formula & case & functional & remark & result \\
\hline
amorphous SiOₓ with x = 1.75 (modelled as Si40O70) & reaction Si-O + HCl → Si-Cl + H-O of one molecule with one Si-O bond, mean over 3 typical bonds & rev-vdW-DF2 on r²SCAN+rVV10 geometries & barely checked against measurements; the glass is a bond-switching model; probably about 0.2 eV too low, to judge by coupled cluster on molecules & TS energy (relative to the isolated molecule and bare glass) 1.72 eV; E_act with respect to the molecule's most favorable state next to the bond 1.48 eV \\
hydrogenated amorphous silicon carbide (a-SiC:H, 42 at.% H, Si₄₀C₄₄H₆₀ cell) & reaction Si-CH3 + CH3OH → Si-OCH3 + CH4 of one molecule with one Si-CH3 bond, mean value for 3 representative bonds & r²SCAN+rVV10 & barely checked against measurements; the glass is a bond-switching model; probably about 0.2 eV too low, to judge by coupled cluster on molecules & TS energy (relative to the isolated molecule and bare glass) 2.57 eV; E_act with respect to the molecule's most favorable state next to the bond 2.22 eV \\
a-La₂Si₂O₇ & reaction Si-O + H2 → Si-H + H-O of one molecule with one Si-O bond, for one 1.63 Å Si–O bond chosen for a low-energy transition state, attacked Si bonded to 4 O, leaving O bonded to 1 Si and 2 La at 99° and 124° to that bond & r²SCAN+rVV10 & barely checked against measurements; a learned potential made the glass; other bonds change too; probably about 0.2 eV too low, to judge by coupled cluster on molecules; the search is unsure in glasses with a metal; the highest of 2 saddles; includes a lasting rearrangement of the glass; a higher saddle may lie on the way & TS energy (relative to the isolated molecule and bare glass) 1.56 eV \\
a-Zn₂SiO₄ & reaction Zn-O + HF → Zn-F + H-O of one molecule with one Zn-O bond, at one representative 2.05 Å Zn–O bond, attacked Zn coordinated by 4 O, leaving O by 1 Si and 2 Zn at 104° and 116° to that bond & PBE0-D3(BJ) on r²SCAN+rVV10 geometries & barely checked against measurements; a learned potential made the glass; other bonds change too; probably about 0.2 eV too low, to judge by coupled cluster on molecules; the search is unsure in glasses with a metal & TS energy (relative to the isolated molecule and bare glass) 1.04 eV; E_act with respect to the molecule's most favorable state next to the bond 1.17 eV \\
a-Nb₂O₅ & reaction Nb-O + NH3 → Nb-NH2 + H-O of one molecule with one Nb-O bond, site selected for a low-lying product state, Nb–O distance 1.86 Å, first shell of 5 O for the attacked Nb and 2 Nb for the leaving O, Nb–O–Nb = 110° & r²SCAN+rVV10 & barely checked against measurements; a learned potential made the glass; other bonds change too; probably about 0.2 eV too low, to judge by coupled cluster on molecules; the search is unsure in glasses with a metal; the attacked bond doesn't fully break; counted from a lower form of the glass & TS energy (relative to the isolated molecule and bare glass) 0.15 eV \\
Si₀.₅Ge₀.₅(100) 2×1 with a single Cl bonded to each dimer atom & etch step (*Ge)(*Si)GeCl2 + Cl(g) → (*Si)GeCl3 + *Ge• (Cl• breaking the Ge-Ge back bond; once the site has reacted with 1 Cl2), at a site where one Ge atom starts bonded to Cl at 2.18, Cl at 2.27, Si at 2.44, Ge at 2.53 Å, 1.22 nm² cell & HSE06-D3(BJ)//r²SCAN+rVV10 with a CCSD(T) cluster correction & this method missed its lab check on barriers; includes the strain of a crowded layer; one random arrangement of the alloy; semilocal DFT tends to lower or remove radicals' barriers; the saddle may be that of another motion; without the halogen atom's spin-orbit coupling & relative energy of the transition state, with the separated reactants as zero -0.07 eV \\
Si(100)-(2×1), with one NH2 and one H on each dimer, and every NH2 on the same side of the row & etch step (*Si)2(*SiH)Si(NH2) + HCl(g) → (*Si)2(*SiH)SiCl + NH3(g) (HCl replacing NH2), 1.18 nm² cell & HSE06-D3(BJ)//r²SCAN+rVV10 & r2SCAN+rVV10 missed its lab check on barriers; a higher saddle may lie on the way; the saddle covers only a later part of the step & transition-state energy minus the sum of the isolated reactant energies -0.52 eV \\
a-WO₃ & reaction W-O + HF → W-F + H-O of one molecule with one W-O bond, minimum from a search over such bonds & r²SCAN+rVV10 & barely checked against measurements; a learned potential made the glass; its cells are open ones, with large voids; probably about 0.2 eV too low, to judge by coupled cluster on molecules; the search is unsure in glasses with a metal; the molecule may have easier ways to react; the attacked bond doesn't fully break; a higher saddle may lie on the way & TS energy (relative to the isolated molecule and bare glass) -0.51 eV \\
OH-containing amorphous SiO₂ (OH/Si molar ratio 1/6, cell composition Si₃₆O₇₅H₆) & reaction Si-O + H2S → Si-SH + H-O of one molecule with one Si-O bond, single 1.63 Å bond picked for low TS energy, attacked Si 4-fold coordinated by O, leaving O 2-fold coordinated by Si, bond angle at that O 136° & PBE0-D3(BJ) on r²SCAN+rVV10 geometries & barely checked against measurements; the glass is a bond-switching model; probably about 0.2 eV too low, to judge by coupled cluster on molecules & TS energy (relative to the isolated molecule and bare glass) 0.95 eV; E_act with respect to the molecule's most favorable state next to the bond 1.38 eV \\
β-phase Si₃N₄ (10-10) surface functionalized with NH₂ at 4.5 groups/nm² and NH at 4.5 groups/nm² & etch step (*N)3SiF + HCl(g) → (*N)2SiClF + *NH (HCl breaking the Si-N back bond), simulation box with 1.32 nm² in-plane area & RPBE//r²SCAN+rVV10 & r2SCAN+rVV10 missed its lab check on barriers; a higher saddle may lie on the way & transition-state energy minus the sum of the isolated reactant energies 1.29 eV; backward activation energy Ea,b 0.36 eV \\
B-doped silica glass with B/Si = 4/15 (simulated as Si₃₀B₈O₇₂) & reaction Si-O + NH3 → Si-NH2 + H-O of one molecule with one Si-O bond, minimum from a search over such bonds & r²SCAN on r²SCAN+rVV10 geometries & barely checked against measurements; the glass is a bond-switching model; probably about 0.2 eV too low, to judge by coupled cluster on molecules & TS energy (relative to the isolated molecule and bare glass) 0.53 eV \\
a-InGaZnO₄ & reaction In-O + NH3 → In-NH2 + H-O of one molecule with one In-O bond, for one 2.09 Å bond chosen for a low-energy transition state, attacked In bonded to 5 O, leaving O bonded to 1 Zn and 2 In at 93° and 132° to that bond & r²SCAN on r²SCAN+rVV10 geometries & barely checked against measurements; a learned potential made the glass; other bonds change too; probably about 0.2 eV too low, to judge by coupled cluster on molecules; the search is unsure in glasses with a metal; includes a lasting rearrangement of the glass; a higher saddle may lie on the way & TS energy (relative to the isolated molecule and bare glass) 1.05 eV \\
a-CaMgSi₂O₆ & reaction Si-O + NH3 → Si-NH2 + H-O of one molecule with one Si-O bond, mean value for 3 representative bonds & r²SCAN+rVV10 & barely checked against measurements; a learned potential made the glass; probably about 0.2 eV too low, to judge by coupled cluster on molecules; the search is unsure in glasses with a metal; at some sites it includes a lasting rearrangement of the glass & TS energy (relative to the isolated molecule and bare glass) 1.98 eV \\
a-ZnSnO₃ & reaction Sn-O + H2 → Sn-H + H-O of one molecule with one Sn-O bond, local geometry of one site picked for a low-energy final state: 1.96 Å bond from the attacked Sn (5 O ligands) to the leaving O (bound to 1 Sn and 2 Zn, angles to the bond 110° and 112°) & rev-vdW-DF2 on r²SCAN+rVV10 geometries & barely checked against measurements; a learned potential made the glass; other bonds change too; probably about 0.2 eV too low, to judge by coupled cluster on molecules; the search is unsure in glasses with a metal; reducing the cations instead may be far more favourable; the attacked bond doesn't fully break & TS energy (relative to the isolated molecule and bare glass) 1.64 eV; E_act with respect to the molecule's most favorable state next to the bond 0.95 eV \\
SnF₄ (001) & ligand transfer F* + Ga(CH3)3 → CH3* + GaF(CH3)2, which hands CH3 to a top Sn atom (originally bonded to 6 F), periodic surface cell, 1.65 nm² in area & HSE06-D3(BJ)//r²SCAN+rVV10 & r2SCAN+rVV10 missed its lab check on barriers & relative energy of the transition state, with the separated reactants as zero 0.10 eV; reverse reaction barrier with the products still adsorbed 2.29 eV \\
(111) surface of diamond covered with hydrogen except at the reaction site & reaction B(CH3)3(g) → B(CH3)2* + CH3* (dissociative adsorption) at two neighbouring top atoms (bare C and bare C), slab model with a 0.88 nm² lateral cell & ωB97M-V//r²SCAN+rVV10 & r2SCAN+rVV10 missed its lab check on barriers; a spin crossing wasn't calculated; a structure isn't fully relaxed; its electronic state is in doubt & ΔE‡ measured from the infinitely separated reactants -0.37 eV \\
SiOCN (amorphous, 11 at% H, model formula Si₄₀O₄₀N₁₈C₁₀H₁₄) & reaction Si-O + HBr → Si-Br + H-O of one molecule with one Si-O bond, attack at the Si of one SiO2C2 unit, 1.64 Å bond taken as typical, leaving O shared by 2 Si with a bridging angle of 120° & rev-vdW-DF2 on r²SCAN+rVV10 geometries & barely checked against measurements; the glass is a bond-switching model; probably about 0.2 eV too low, to judge by coupled cluster on molecules; a higher saddle may lie on the way & TS energy (relative to the isolated molecule and bare glass) 1.98 eV; E_act with respect to the molecule's most favorable state next to the bond 0.97 eV \\
H₁₂Si₁₀₈ model of a-Si:H with 10% H & reaction Si-H + HBr → Si-Br + H2 of one molecule with one Si-H bond, minimum from a search over such bonds & r²SCAN on r²SCAN+rVV10 geometries & barely checked against measurements; a learned potential made the glass; some cells of the glass have a lower form; probably about 0.2 eV too low, to judge by coupled cluster on molecules; the molecule may have easier ways to react; a higher saddle may lie on the way & TS energy (relative to the isolated molecule and bare glass) 0.41 eV \\
α-quartz SiO2(0001) with 9.7 geminal silanols per nm² & etch step (*O)2SiCl2 + HCl(g) + H2O(g) → (*O)SiCl3 + *OH + H2O(g) (HCl breaking the Si-O back bond, with H2O as the proton's relay), 1.44 nm² cell & RPBE//r²SCAN+rVV10 & r2SCAN+rVV10 missed its lab check on barriers; a lower path may exist & transition-state energy minus the sum of the isolated reactant energies 2.42 eV; E(TS) − E(adsorbed products) 1.78 eV \\
a-SiO_x with x = 1.5 (simulation cell: Si₄₄O₆₆) & reaction Si-Si + HCl → Si-Cl + H-Si of one molecule with one Si-Si bond, at a 2.33 Å bond chosen as representative, where the Si under attack is bound to 3 O and 1 Si and the departing Si to 1 O and 3 Si, the latter's back bonds at 104°, 108° and 114° to the bond & rev-vdW-DF2 on r²SCAN+rVV10 geometries & barely checked against measurements; the glass is a bond-switching model; other bonds change too; probably about 0.2 eV too low, to judge by coupled cluster on molecules & TS energy (relative to the isolated molecule and bare glass) 1.66 eV; E_act with respect to the molecule's most favorable state next to the bond 1.82 eV \\
amorphous GeSe2 & reaction Se-Se + CH3OH → Se-OCH3 + H-Se of one molecule with one Se-Se bond, at one 2.35 Å bond picked as typical, with the attacked Se bonded to 1 Se and 1 Ge, and the leaving Se to 1 Se and 1 Ge at an angle of 97° to the bond & r²SCAN on r²SCAN+rVV10 geometries & barely checked against measurements; a learned potential made the glass; probably about 0.2 eV too low, to judge by coupled cluster on molecules; includes a lasting rearrangement of the glass & TS energy (relative to the isolated molecule and bare glass) 2.45 eV \\
a-GeSe & reaction Ge-Se + H2 → Ge-H + H-Se of one molecule with one Ge-Se bond, for one representative 2.52 Å Ge–Se bond, attacked Ge coordinated by 3 Se, leaving Se by 2 Ge, Ge–Se–Ge angle 109° & PBE0-D3(BJ) on r²SCAN+rVV10 geometries & barely checked against measurements; a learned potential made the glass; probably about 0.2 eV too low, to judge by coupled cluster on molecules; the attacked bond doesn't fully break; includes a lasting rearrangement of the glass & TS energy (relative to the isolated molecule and bare glass) 1.62 eV \\
amorphous Si4O5N2 & reaction Si-N + H2 → Si-H + H-N of one molecule with one Si-N bond, lowest found in a search over such bonds & r²SCAN on r²SCAN+rVV10 geometries & barely checked against measurements; a learned potential made the glass; probably about 0.2 eV too low, to judge by coupled cluster on molecules & TS energy (relative to the isolated molecule and bare glass) 1.32 eV \\
a-MgSiO₃ & reaction Mg-O + NH3 → Mg-NH2 + H-O of one molecule with one Mg-O bond, minimum from a search over such bonds & PBE0-D3(BJ) on r²SCAN+rVV10 geometries & barely checked against measurements; a learned potential made the glass; probably about 0.2 eV too low, to judge by coupled cluster on molecules; the search is unsure in glasses with a metal; the attacked bond doesn't fully break & TS energy (relative to the isolated molecule and bare glass) -0.02 eV \\
a-TiSi₂O₆ & reaction Si-O + H2O → Si-OH + H-O of one molecule with one Si-O bond, for one 1.61 Å Si–O bond chosen for a low-energy transition state, attacked Si bonded to 4 O, leaving O bonded to 1 Si and 2 Ti at 111° and 138° to that bond & rev-vdW-DF2 on r²SCAN+rVV10 geometries & barely checked against measurements; a learned potential made the glass; other bonds change too; probably about 0.2 eV too low, to judge by coupled cluster on molecules; the search is unsure in glasses with a metal; the attacked bond doesn't fully break; counted from a lower form of the glass & TS energy (relative to the isolated molecule and bare glass) -0.13 eV \\
(100)-oriented NiO with a clean surface & ligand transfer O* + SOCl2 → O-SOCl* + Cl*, which hands Cl to a top Ni atom (originally bonded to 5 O), periodic surface cell, 1.38 nm² in area & rev-vdW-DF2//r²SCAN+rVV10 & not checked against measurements; a higher saddle may lie on the way; the saddle covers only a later part of the step; the saddle may be that of another motion & relative energy of the transition state, with the separated reactants as zero -1.34 eV \\
fluorinated silicate glass (SiOF) containing 7 at.% F (Si₃₆F₈O₆₈ cell) & reaction Si-O + HBr → Si-Br + H-O of one molecule with one Si-O bond, mean value for 3 representative bonds & r²SCAN on r²SCAN+rVV10 geometries & barely checked against measurements; the glass is a bond-switching model; probably about 0.2 eV too low, to judge by coupled cluster on molecules; at some sites the attacked bond doesn't fully break & TS energy (relative to the isolated molecule and bare glass) 2.00 eV; E_act with respect to the molecule's most favorable state next to the bond 1.96 eV \\
OSG (SiCOH) with a Si-CH₂-Si to Si-O-Si ratio of 1:3 (Si₃₂C₁₆O₄₈H₃₂ cell) & reaction Si-O + H2S → Si-SH + H-O of one molecule with one Si-O bond, for one representative 1.63 Å Si–O bond, attacked Si coordinated by 4 O, leaving O by 2 Si, Si–O–Si angle 144° & r²SCAN+rVV10 & barely checked against measurements; the glass is a bond-switching model; probably about 0.2 eV too low, to judge by coupled cluster on molecules & TS energy (relative to the isolated molecule and bare glass) 2.20 eV; E_act with respect to the molecule's most favorable state next to the bond 2.67 eV \\
organosilicate glass (SiCOH) with CH3/Si = 1/3 (Si₃₀C₁₀O₅₅H₃₀ model) & reaction Si-CH3 + HBr → Si-Br + CH4 of one molecule with one Si-CH3 bond, minimum from a search over such bonds & PBE0-D3(BJ) on r²SCAN+rVV10 geometries & barely checked against measurements; the glass is a bond-switching model; probably about 0.2 eV too low, to judge by coupled cluster on molecules & TS energy (relative to the isolated molecule and bare glass) 1.37 eV \\
a-TiO₂ & reaction Ti-O + H2S → Ti-SH + H-O of one molecule with one Ti-O bond, mean value for 2 representative bonds & rev-vdW-DF2 on r²SCAN+rVV10 geometries & barely checked against measurements; a learned potential made the glass; probably about 0.2 eV too low, to judge by coupled cluster on molecules; the search is unsure in glasses with a metal; many such bonds gave no path; the molecule may have easier ways to react; at some sites the attacked bond doesn't fully break; at some sites it includes a lasting rearrangement of the glass & TS energy (relative to the isolated molecule and bare glass) 3.55 eV \\
otherwise H-covered InN(0001) & reaction AlCH3(g) + NH2* → NH(AlH(CH3))* (insertion in a surface bond) at a surface In atom, H on three top atoms in four, a neighbouring In bears H, 1.30 nm² cell & rev-vdW-DF2//r²SCAN+rVV10 & not checked against measurements; the path was followed in a higher electronic state; the surface rearranged as it relaxed & ΔE‡ measured from the infinitely separated reactants -2.06 eV; Ea,rev (from an intermediate) 0.65 eV \\
a-Hf₂Si₂O₅N₂ & reaction Si-O + NH3 → Si-NH2 + H-O of one molecule with one Si-O bond, at one 1.61 Å bond picked for a low product, with the attacked Si bonded to 3 O and 1 N, and the leaving O to 1 Si and 1 Hf at an angle of 97° to the bond & r²SCAN on r²SCAN+rVV10 geometries & barely checked against measurements; a learned potential made the glass; probably about 0.2 eV too low, to judge by coupled cluster on molecules; the search is unsure in glasses with a metal; the highest of 2 saddles & TS energy (relative to the isolated molecule and bare glass) 1.49 eV \\